Calculated properties

At the HSE06-D3(BJ)//r²SCAN+rVV10 level, the reaction [C4H9S]* + Hf(OtBu)4 → OtBu* + [C4H9S]Hf(OtBu)3 (Hf(OtBu)4 = tetrakis(tert-butoxo)hafnium) at a full inhibitor layer of butanethiol (bound by BuSH + OH* → C4H9S* + H2O; 3.3 per nm²), less one molecule per cell, on amorphous HfO2 with 6.7 OH per 100 Å² of surface (simulation cell cross-section 1.19 nm²) (remark: not checked against measurements; in the adsorbed product the ligand only bridges to the surface; one patch of a glass that a learned potential made) shows a ΔEr for forming the adsorbed products from the non-interacting reactants of 0.00 eV.
At the transition-state theory on rev-vdW-DF2//r²SCAN+rVV10 level, the reaction SiH3(NiPr2) → C6H16NSi* + H* (by C-H scission; SiH3(NiPr2) = (diisopropylamino)silane) on clean Mo(110) surface (at a gas pressure of 10 Pa, in a 1.12 nm² simulation cell) (remark: this method missed its lab check on sticking probabilities; assumes that the H is carried off; with estimated vibrations) shows a log10 of the net rate per site in s⁻¹ at 150 °C, ignoring competing reactions of 4.2, a log10 of the net rate per site in s⁻¹ at 250 °C, ignoring competing reactions of 4.3, a log10 of the net rate per site in s⁻¹ at 350 °C, ignoring competing reactions of 4.3 and a log10 of the net rate per site in s⁻¹ at 450 °C, ignoring competing reactions of 4.2.
According to transition-state theory on r²SCAN+rVV10 with rev-vdW-DF2's prefactor, a lone Rh ad-atom directly on RuAl(110), with no layer in between (remark: this method missed its lab check on barriers; the program warned about an electronic state; the slab's magnetism may be an artefact) has a hopping rate per path in the easiest direction at 25 °C of 400 s⁻¹, a hopping rate per path in the easiest direction at 100 °C of 31000 s⁻¹, a hopping rate per path in the easiest direction at 250 °C of 4.5e+06 s⁻¹ and a hopping rate per path in the easiest direction at 400 °C of 7.1e+07 s⁻¹.
At the PBE0-D3(BJ) on r²SCAN+rVV10 geometries level, one HF molecule in densified a-SiO2 (at the minimum-energy site of one simulation cell, centre 2.6 Å from the closest atom of the guest-free glass, closest contact H···O = 1.85 Å) (remark: not checked against measurements; the glass is a bond-switching model) shows a solution energy (relative to the free gas, negative if bound) of -0.32 eV.